Relaxed structures from a DFT study of N on O's site next to Nb on Hf's site in HfO2 (P21/c)

They can include metastable forms and reference structures, such as a clean host or a free molecule. Learned potentials proposed many of the starting structures, and made any amorphous part.

A periodic cell (Hf95NNbO191, charge -1, net moment 1 μB), relaxed in r2SCAN:
288
Lattice="11.9696 0 -10.4452 -14.469 -5.1817 -5.2226 -8.4842 10.3633 -10.4452" pbc="T T T"
O -6.553 6.432 -23.613
O -11.171 3.926 -23.39
O -4.242 6.907 -22.685
Hf -7.63 2.808 -22.415
Hf -2.518 7.989 -22.412
Hf -10.53 5.397 -21.978
Hf -5.414 5.396 -21.975
O -13.919 4.318 -21.702
O -8.802 4.323 -21.707
O -6.979 1.34 -21.005
O -6.986 6.516 -21.002
O -1.875 6.515 -21
O -11.61 3.844 -20.78
O -6.493 3.848 -20.776
O -1.379 9.025 -20.775
O -4.675 0.862 -20.074
O -9.792 6.046 -20.078
O -4.677 6.041 -20.072
O 0.438 6.047 -20.079
Hf -13.18 4.964 -19.8
Hf -8.07 4.96 -19.802
Hf -2.949 4.965 -19.794
Hf 2.157 10.145 -19.801
Hf -10.975 2.353 -19.374
Hf -5.85 2.373 -19.365
Hf -5.851 7.555 -19.366
Hf -0.738 7.552 -19.361
O -14.362 3.467 -19.089
O -9.245 3.455 -19.098
O -4.122 3.452 -19.09
O -4.124 8.629 -19.092
O 0.985 8.634 -19.088
O -7.422 1.254 -18.396
O -2.309 1.257 -18.39
O -12.54 6.445 -18.392
O -7.426 6.437 -18.392
O -2.307 6.437 -18.384
O 2.803 6.441 -18.396
O -6.924 -1.256 -18.168
O -17.161 3.93 -18.166
O -12.042 3.939 -18.17
O -6.933 3.924 -18.168
O -1.808 3.928 -18.155
O -1.816 9.106 -18.164
O -10.224 1.717 -17.485
O -5.115 1.729 -17.463
O -0.002 1.741 -17.456
O -10.227 6.911 -17.467
O -5.116 6.911 -17.462
O 0.005 6.902 -17.46
O 5.118 6.921 -17.474
Hf -3.389 -2.373 -17.19
Hf -13.611 2.803 -17.195
Hf -8.516 2.802 -17.201
Hf -3.388 2.809 -17.187
Hf 1.741 2.809 -17.19
Hf -8.504 7.992 -17.194
Hf -3.385 7.985 -17.189
Hf 1.726 7.985 -17.184
Hf -11.432 0.196 -16.802
Hf -6.292 0.215 -16.757
Hf -1.17 0.22 -16.754
Hf -16.511 5.397 -16.756
Hf -11.404 5.4 -16.758
Hf -6.291 5.396 -16.755
Hf 3.938 5.399 -16.763
Hf -1.156 5.394 -16.722
O -9.67 -0.854 -16.488
O -4.564 -0.862 -16.484
O -19.901 4.321 -16.486
O -14.787 4.327 -16.481
O -9.681 4.319 -16.483
O -4.569 4.319 -16.482
O -4.56 9.501 -16.483
O 0.586 4.324 -16.439
O -2.746 -3.848 -15.78
O -12.989 1.332 -15.78
O -7.862 1.337 -15.784
O -2.752 1.33 -15.782
O 2.35 1.341 -15.772
O -12.976 6.519 -15.78
O -7.863 6.518 -15.782
O -2.742 6.512 -15.779
O 2.367 6.51 -15.784
O -7.364 -1.337 -15.557
O -2.253 -1.339 -15.557
O -17.592 3.845 -15.556
O -12.477 3.845 -15.556
O -7.371 3.847 -15.558
O -2.265 3.842 -15.559
O 2.919 3.848 -15.633
O -7.367 9.028 -15.556
O -2.252 9.023 -15.555
O -0.436 -4.322 -14.855
O -0.443 0.848 -14.857
O -5.555 0.858 -14.853
O -10.666 6.048 -14.855
O -5.554 6.041 -14.853
O 4.693 6.052 -14.874
O -10.668 0.86 -14.842
O 4.664 0.854 -14.846
O -15.78 6.038 -14.849
O -0.435 6.025 -14.826
Hf -8.955 -0.215 -14.591
Hf -3.827 -0.216 -14.581
Hf 1.29 -0.216 -14.577
Nb 1.331 4.921 -14.564
Hf -19.162 4.965 -14.582
Hf -14.052 4.961 -14.581
Hf -8.943 4.964 -14.583
Hf -3.827 4.961 -14.578
Hf 6.4 4.961 -14.586
Hf -3.82 10.142 -14.579
Hf -11.836 2.361 -14.152
Hf -6.727 -2.805 -14.146
Hf -1.609 -2.808 -14.144
Hf -16.95 2.372 -14.145
Hf -6.729 2.372 -14.149
Hf -1.609 2.37 -14.138
Hf 3.451 2.438 -14.122
Hf -1.595 7.539 -14.142
Hf -11.843 7.56 -14.145
Hf -6.724 7.555 -14.146
O -10.111 -1.737 -13.873
O -4.998 -1.731 -13.872
O 0.117 -1.735 -13.872
O -15.224 3.45 -13.87
O 5.245 3.441 -13.886
O -20.333 3.453 -13.877
O -10.116 3.454 -13.871
O -5.007 3.451 -13.874
O 0.061 3.466 -13.88
O -10.114 8.637 -13.87
O -4.999 8.633 -13.874
O -3.183 -3.927 -13.169
O 1.918 1.221 -13.161
O -13.41 1.255 -13.165
O -8.3 1.256 -13.171
O -3.205 1.251 -13.166
O 7.049 1.254 -13.167
O -13.409 6.437 -13.168
O -8.298 6.438 -13.172
O -3.188 6.437 -13.169
O 1.908 6.486 -13.175
O -7.804 3.928 -12.95
N 2.386 3.957 -13
O -12.916 -1.257 -12.937
O -7.804 -1.256 -12.944
O -2.686 -1.257 -12.946
O 2.43 -1.272 -12.941
O -18.026 3.925 -12.943
O -12.918 3.927 -12.941
O -2.707 3.925 -12.941
O -7.803 9.108 -12.945
O -0.882 1.719 -12.258
O -5.986 -3.453 -12.242
O -0.873 -3.455 -12.243
O -16.212 1.731 -12.24
O -11.103 1.733 -12.237
O -5.995 1.732 -12.241
O 4.242 1.727 -12.238
O 9.358 1.726 -12.241
O -11.099 6.91 -12.244
O -5.988 6.914 -12.243
O -0.884 6.923 -12.229
Hf -9.376 -2.374 -11.971
Hf -4.261 -2.373 -11.97
Hf 0.854 -2.376 -11.968
Hf -14.485 2.808 -11.967
Hf -9.375 2.807 -11.974
Hf -4.265 2.805 -11.97
Hf 0.876 2.838 -11.994
Hf 5.955 2.811 -11.975
Hf -9.376 7.99 -11.97
Hf -4.257 7.988 -11.972
Hf -7.158 -4.965 -11.531
Hf -17.384 0.218 -11.532
Hf -12.272 0.218 -11.531
Hf -7.162 0.216 -11.536
Hf -2.04 0.225 -11.539
Hf 3.066 0.223 -11.539
Hf 8.178 0.218 -11.533
Hf -12.273 5.399 -11.533
Hf -7.159 5.398 -11.538
Hf -2.044 5.395 -11.533
O -15.658 -0.86 -11.256
O -10.546 -0.859 -11.259
O -5.435 -0.86 -11.263
O -0.32 -0.866 -11.259
O 4.795 -0.864 -11.26
O -15.658 4.32 -11.255
O -10.549 4.318 -11.259
O -5.435 4.324 -11.264
O -10.549 9.499 -11.257
O -0.337 4.317 -11.246
O -8.732 -3.847 -10.558
O -3.618 -3.847 -10.559
O -13.843 1.336 -10.554
O -8.733 1.334 -10.557
O -3.619 1.334 -10.556
O 1.504 1.337 -10.555
O 6.608 1.334 -10.557
O -8.731 6.517 -10.561
O -3.622 6.517 -10.557
O -13.349 -1.335 -10.329
O -8.238 -1.335 -10.332
O -3.128 -1.338 -10.333
O 1.99 -1.338 -10.332
O -13.349 3.848 -10.327
O -8.235 3.844 -10.346
O -3.129 3.844 -10.331
O 1.985 3.851 -10.316
O -8.238 9.029 -10.334
O -6.422 -4.315 -9.631
O -11.533 0.864 -9.624
O -6.423 0.857 -9.632
O -1.307 0.863 -9.634
O 3.806 0.857 -9.627
O 8.918 0.862 -9.63
O -6.424 6.04 -9.632
O -1.317 6.04 -9.624
Hf -14.921 -0.217 -9.354
Hf -9.807 -0.215 -9.353
Hf -4.696 -0.216 -9.36
Hf 0.421 -0.212 -9.364
Hf 5.529 -0.218 -9.358
Hf -9.806 4.965 -9.363
Hf -4.696 4.965 -9.359
Hf 0.416 4.962 -9.359
Hf -12.705 -2.809 -8.92
Hf -7.595 -2.805 -8.92
Hf -2.481 -2.806 -8.923
Hf -12.705 2.378 -8.913
Hf -7.592 2.375 -8.926
Hf -2.48 2.373 -8.922
Hf 2.628 2.373 -8.927
Hf -7.591 7.557 -8.923
O -10.98 -1.732 -8.651
O -5.862 3.445 -8.658
O -16.094 -1.731 -8.647
O -5.868 -1.728 -8.649
O -0.755 -1.726 -8.648
O -10.989 3.468 -8.636
O -0.759 3.452 -8.64
O -9.166 -3.924 -7.948
O -9.167 1.261 -7.943
O -4.053 1.255 -7.946
O 1.058 1.255 -7.944
O 6.173 1.254 -7.945
O -4.053 6.437 -7.947
O -8.664 3.931 -7.753
O -13.785 -1.256 -7.721
O -3.558 -1.253 -7.721
O 1.556 -1.255 -7.722
O -8.673 -1.25 -7.719
O -3.557 3.927 -7.722
O -11.969 -3.452 -7.019
O -6.859 -3.447 -7.016
O -6.859 1.738 -7.02
O -1.745 1.728 -7.018
O 3.368 1.73 -7.017
Hf -10.241 -2.371 -6.746
Hf -5.132 -2.369 -6.745
Hf -5.131 2.811 -6.747
Hf -0.019 2.808 -6.744
Hf -13.142 -4.964 -6.31
Hf -8.029 0.231 -6.29
Hf -2.92 0.218 -6.307
Hf 2.199 0.217 -6.31
O -6.285 4.337 -6.056
O -11.417 -0.861 -6.045
O -6.305 -0.855 -6.042
O -1.193 -0.862 -6.035
O -9.602 -3.847 -5.335
O -4.49 1.339 -5.334
O 0.625 1.335 -5.333
O -9.11 -1.338 -5.109
O -3.999 -1.332 -5.11
O -3.988 3.847 -5.111
O -2.178 0.863 -4.408
O 2.935 0.858 -4.406
Hf -5.59 -0.205 -4.134
Hf -0.455 -0.216 -4.135
Hf -8.467 -2.809 -3.697
Hf -3.355 2.375 -3.696
O -6.738 -1.739 -3.427
O 0.19 1.255 -2.723
O -4.433 -1.257 -2.495

A periodic cell (Hf95NNbO191, charge -2, net moment 2 μB), relaxed in r2SCAN:
288
Lattice="11.9696 0 -10.4452 -14.469 -5.1817 -5.2226 -8.4842 10.3633 -10.4452" pbc="T T T"
O -6.559 6.436 -23.597
O -11.168 3.93 -23.394
O -4.244 6.909 -22.678
Hf -7.632 2.812 -22.417
Hf -2.52 7.991 -22.414
Hf -10.533 5.398 -21.976
Hf -5.414 5.399 -21.973
O -13.908 4.313 -21.724
O -8.801 4.323 -21.703
O -6.994 1.338 -21.005
O -6.987 6.517 -20.993
O -1.877 6.517 -21.002
O -11.597 3.841 -20.786
O -6.494 3.847 -20.777
O -1.38 9.03 -20.777
O -4.688 0.86 -20.075
O -9.789 6.043 -20.073
O -4.677 6.041 -20.071
O 0.435 6.053 -20.082
Hf -13.208 4.977 -19.813
Hf -8.069 4.966 -19.8
Hf -2.948 4.962 -19.8
Hf 2.161 10.148 -19.807
Hf -10.974 2.38 -19.367
Hf -5.853 2.374 -19.368
Hf -5.847 7.556 -19.359
Hf -0.74 7.562 -19.363
O -14.339 3.423 -19.097
O -9.24 3.452 -19.093
O -4.129 3.452 -19.096
O -4.124 8.636 -19.092
O 0.992 8.632 -19.101
O -7.426 1.257 -18.395
O -2.314 1.26 -18.395
O -12.526 6.429 -18.393
O -7.422 6.436 -18.387
O -2.308 6.44 -18.393
O 2.804 6.449 -18.397
O -6.933 -1.252 -18.176
O -17.139 3.903 -18.165
O -12.04 3.918 -18.158
O -6.93 3.926 -18.166
O -1.824 3.932 -18.164
O -1.815 9.114 -18.163
O -10.227 1.728 -17.464
O -5.116 1.733 -17.467
O -0.008 1.738 -17.458
O -10.221 6.905 -17.464
O -5.109 6.908 -17.464
O 0.003 6.91 -17.466
O 5.113 6.914 -17.467
Hf -3.394 -2.376 -17.193
Hf -13.618 2.808 -17.19
Hf -8.506 2.809 -17.191
Hf -3.384 2.805 -17.194
Hf 1.734 2.802 -17.196
Hf -8.504 7.99 -17.189
Hf -3.381 8.002 -17.184
Hf 1.73 7.992 -17.194
Hf -11.403 0.216 -16.758
Hf -6.289 0.217 -16.762
Hf -1.166 0.211 -16.753
Hf -16.528 5.406 -16.763
Hf -11.408 5.4 -16.76
Hf -6.284 5.4 -16.755
Hf -1.169 5.398 -16.756
Hf 3.937 5.403 -16.758
O -9.676 -0.861 -16.486
O -4.564 -0.856 -16.489
O -19.903 4.321 -16.479
O -14.793 4.305 -16.476
O -9.675 4.32 -16.482
O -4.56 4.319 -16.485
O 0.552 4.324 -16.479
O -4.571 9.488 -16.481
O -2.75 -3.845 -15.779
O -12.974 1.331 -15.779
O -7.859 1.336 -15.785
O -2.752 1.335 -15.781
O 2.347 1.333 -15.777
O -12.976 6.512 -15.784
O -7.857 6.515 -15.78
O -2.745 6.514 -15.781
O 2.363 6.515 -15.781
O -7.363 -1.337 -15.576
O -2.26 -1.337 -15.552
O -17.597 3.843 -15.552
O -12.476 3.843 -15.552
O -7.366 3.847 -15.556
O -2.251 3.844 -15.555
O 2.865 3.844 -15.557
O -7.372 9.023 -15.555
O -2.25 9.02 -15.554
O -10.662 0.863 -14.857
O -5.553 0.86 -14.858
O -10.663 6.045 -14.855
O -5.548 6.042 -14.854
O -0.439 6.032 -14.85
O 4.675 6.049 -14.853
O -0.441 -4.323 -14.847
O -0.449 0.861 -14.844
O 4.677 0.862 -14.829
O -15.774 6.04 -14.847
Hf -8.936 -0.221 -14.587
Hf -3.824 -0.216 -14.583
Hf 1.284 -0.223 -14.578
Hf -19.16 4.976 -14.584
Hf -14.056 4.964 -14.586
Hf -8.941 4.965 -14.581
Hf -3.82 4.965 -14.582
Hf 1.288 4.958 -14.581
Hf 6.396 4.964 -14.584
Hf -3.804 10.167 -14.57
Hf -6.72 -2.806 -14.152
Hf 3.504 2.357 -14.153
Hf -11.844 7.558 -14.154
Hf -1.609 -2.808 -14.143
Hf -16.949 2.375 -14.145
Hf -11.837 2.369 -14.141
Hf -6.72 2.373 -14.144
Hf -1.611 2.372 -14.143
Hf -6.715 7.562 -14.144
Hf -1.608 7.556 -14.143
O -10.114 -1.722 -13.87
O -4.988 -1.733 -13.885
O 0.109 -1.729 -13.853
O -15.225 3.448 -13.867
O 0.115 3.449 -13.867
O -20.336 3.456 -13.87
O -10.113 3.454 -13.871
O -4.994 3.454 -13.879
O 5.224 3.455 -13.871
O -10.112 8.631 -13.876
O -4.993 8.633 -13.869
O -3.18 -3.926 -13.172
O -13.408 1.255 -13.167
O -8.298 1.257 -13.176
O -3.184 1.256 -13.17
O 1.93 1.253 -13.162
O 7.041 1.257 -13.17
O -13.409 6.436 -13.169
O -8.294 6.438 -13.171
O -3.183 6.43 -13.168
O 1.936 6.43 -13.169
O -7.789 -1.253 -12.987
O -12.921 -1.259 -12.941
O -2.686 -1.253 -12.943
O 2.42 -1.26 -12.923
O -18.026 3.928 -12.943
O -12.915 3.925 -12.942
O -7.802 3.928 -12.946
O -2.687 3.924 -12.943
O 2.422 3.923 -12.942
O -7.8 9.11 -12.947
O -5.97 -3.448 -12.263
O -5.983 1.743 -12.255
O -0.875 -3.452 -12.236
O -16.217 1.73 -12.239
O -11.094 1.722 -12.245
O -0.873 1.729 -12.238
O 4.236 1.734 -12.233
O 9.344 1.735 -12.242
O -11.098 6.91 -12.246
O -5.985 6.913 -12.242
O -0.869 6.899 -12.241
Hf -9.358 -2.369 -11.96
Hf -4.26 -2.369 -11.969
Hf 0.85 -2.372 -11.958
Hf -14.484 2.802 -11.966
Hf -9.372 2.805 -11.964
Hf -4.264 2.806 -11.969
Hf 0.855 2.806 -11.966
Hf 5.965 2.806 -11.976
Hf -9.374 7.993 -11.974
Hf -4.259 7.996 -11.972
Hf -7.144 -4.932 -11.498
Hf -17.392 0.213 -11.534
Hf -12.252 0.206 -11.505
Hf -7.168 0.208 -11.54
Hf -2.049 0.218 -11.527
Hf 3.069 0.217 -11.527
Hf 8.179 0.217 -11.539
Hf -12.272 5.401 -11.534
Hf -7.161 5.401 -11.535
Hf -2.045 5.397 -11.531
O -15.674 -0.863 -11.261
O -0.32 -0.859 -11.251
O 4.796 -0.859 -11.255
O -5.416 -0.842 -11.283
O -15.66 4.318 -11.258
O -10.551 4.318 -11.258
O -5.433 4.325 -11.263
O -0.321 4.315 -11.254
O -10.547 9.505 -11.268
O -10.577 -0.907 -11.245
O -8.781 -3.869 -10.564
O -3.607 -3.843 -10.563
O -13.854 1.332 -10.556
O -3.607 1.346 -10.562
O 1.497 1.335 -10.552
O 6.607 1.334 -10.56
O -8.723 1.351 -10.565
O -8.732 6.521 -10.563
O -3.615 6.518 -10.559
O -8.22 -1.292 -10.429
O -13.376 -1.339 -10.332
O -3.118 -1.334 -10.333
O 1.99 -1.335 -10.322
O -13.349 3.844 -10.333
O 1.991 3.847 -10.33
O -8.239 3.86 -10.335
O -3.126 3.851 -10.33
O -8.243 9.026 -10.334
O -6.402 -4.36 -9.652
O -6.41 0.882 -9.654
O -11.532 0.865 -9.626
O -1.307 0.861 -9.625
O 3.808 0.86 -9.626
O 8.92 0.858 -9.64
O -1.308 6.041 -9.627
O -6.42 6.051 -9.636
Hf -14.926 -0.218 -9.356
Hf -4.717 -0.235 -9.358
Hf -9.812 4.969 -9.356
Hf -4.697 4.965 -9.359
Hf -9.75 -0.271 -9.322
Hf 0.417 -0.218 -9.349
Hf 5.538 -0.213 -9.346
Hf 0.419 4.961 -9.349
Hf -12.708 -2.813 -8.908
Nb -7.687 -2.787 -8.881
Hf -2.487 -2.807 -8.919
Hf -12.693 2.359 -8.925
Hf -7.599 2.37 -8.931
Hf -2.487 2.369 -8.919
Hf 2.636 2.374 -8.911
Hf -7.593 7.562 -8.927
O -16.109 -1.73 -8.653
O -5.856 -1.727 -8.656
O -11.062 -1.699 -8.64
O -0.753 -1.734 -8.647
O -10.997 3.478 -8.642
O -5.872 3.466 -8.65
O -0.762 3.452 -8.646
O -9.191 1.337 -7.965
O -9.281 -3.978 -7.876
O -4.058 1.251 -7.949
O 1.055 1.255 -7.944
O 6.181 1.266 -7.949
O -4.056 6.439 -7.948
O -3.547 -1.261 -7.721
O 1.554 -1.258 -7.718
O -13.813 -1.25 -7.717
N -8.679 -1.217 -7.732
O -3.563 3.925 -7.723
O -8.672 3.951 -7.725
O -6.857 -3.49 -7.022
O -12.005 -3.447 -7.021
O -6.854 1.722 -7.04
O -1.751 1.727 -7.017
O 3.372 1.721 -7.026
Hf -5.166 -2.375 -6.777
Hf -10.196 -2.338 -6.78
Hf -5.148 2.799 -6.755
Hf -0.023 2.806 -6.742
Hf -8.065 0.186 -6.355
Hf -13.137 -4.949 -6.317
Hf -2.928 0.208 -6.313
Hf 2.205 0.22 -6.303
O -11.44 -0.865 -6.01
O -6.301 -0.863 -6.026
O -1.194 -0.862 -6.041
O -6.31 4.322 -6.037
O -9.595 -3.84 -5.303
O -4.493 1.336 -5.338
O 0.613 1.328 -5.339
O -9.118 -1.326 -5.066
O -3.992 -1.338 -5.113
O -4.003 3.847 -5.114
O -2.188 0.856 -4.408
O 2.922 0.852 -4.41
Hf -5.586 -0.22 -4.146
Hf -0.457 -0.215 -4.138
Hf -8.474 -2.81 -3.697
Hf -3.359 2.371 -3.706
O -6.741 -1.738 -3.419
O 0.153 1.252 -2.723
O -4.432 -1.258 -2.499
